Calculated properties

| Formula | System | Method | Remark | Quadrupole coupling C_Q of ¹⁷O [MHz] | Field-gradient asymmetry η |
|---|---|---|---|---|---|
| amorphous InGaZnO4 of low density (4.75 g/cm³) | O atom (bonded to 2 In and 1 Zn; 3.63 Å from the defect) at interstitial H (charge -1; as a hydroxyl; nearest metals In at 2.7 Å, In at 2.8 Å, In at 2.8 Å, Ga at 2.8 Å and Ga at 2.9 Å) | r2SCAN | such values missed their lab check; a learned potential made the glass; it may ionize in a larger cell; metals trap two of the electrons, and in HSE06 such forms are almost never as stable as charge +1; includes a lasting rearrangement of the glass | 5.28 | 0.41 |